Calculated properties

## TlBaNbS4 (Pnma, No. 62)
r2SCAN+rVV10 results
mean Bader charge (Tl): 0.67 e
mean Bader charge (Ba): 1.53 e
mean Bader charge (Nb): 1.91 e
mean Bader charge (S): -1.03 e

## BaRu2C2 (Fddd, No. 70)
r2SCAN results
mean Bader charge (Ba): 1.22 e
mean Bader charge (Ru): 0.36 e
mean Bader charge (C): -0.97 e

## BaPt2ZnSn (I-4m2, No. 119)
r2SCAN results
mean Bader charge (Ba): 1.32 e
mean Bader charge (Pt): -1.16 e
mean Bader charge (Zn): 0.42 e
mean Bader charge (Sn): 0.59 e

## La2ScAs2 (P4/mbm, No. 127)
r2SCAN+rVV10 results
mean Bader charge (La): 1.34 e
mean Bader charge (Sc): 0.86 e
mean Bader charge (As): -1.77 e

## Mg17PdAl11 (Cm)
r2SCAN results
mean Bader charge (Mg): 1.39 e
mean Bader charge (Pd): -3.67 e
mean Bader charge (Al): -1.81 e

## C20H38N2O8 (P-1, No. 2)
r2SCAN+rVV10 results
mean Bader charge (C): 0.51 e
mean Bader charge (H): 0.04 e
mean Bader charge (O): -1.16 e
mean Bader charge (N): -1.27 e

## Ba4PbTi3O12 (Im-3m)
r2SCAN results
mean Bader charge (Ba): 1.58 e
mean Bader charge (Pb): 2.18 e
mean Bader charge (Ti): 2.32 e
mean Bader charge (O): -1.29 e

## Na2MgS2 (Ibam)
r2SCAN results
mean Bader charge (Na): 0.86 e
mean Bader charge (Mg): 1.66 e
mean Bader charge (S): -1.69 e

## La2Zn4Ge3Si (P-4m2, No. 115)
r2SCAN results
mean Bader charge (La): 1.53 e
mean Bader charge (Zn): 0.03 e
mean Bader charge (Ge): -0.84 e
mean Bader charge (Si): -0.65 e

## La2NbPt3Ge4 (P-4m2, No. 115)
r2SCAN results
mean Bader charge (La): 1.62 e
mean Bader charge (Nb): 0.98 e
mean Bader charge (Pt): -1.30 e
mean Bader charge (Ge): -0.08 e

## MgIr2Zn (C2/m, No. 12)
r2SCAN results
mean Bader charge (Mg): 1.60 e
mean Bader charge (Ir): -0.95 e
mean Bader charge (Zn): 0.31 e

## Cu3ZrSe4 (P-43m, No. 215)
r2SCAN results
mean Bader charge (Cu): 0.34 e
mean Bader charge (Zr): 1.79 e
mean Bader charge (Se): -0.71 e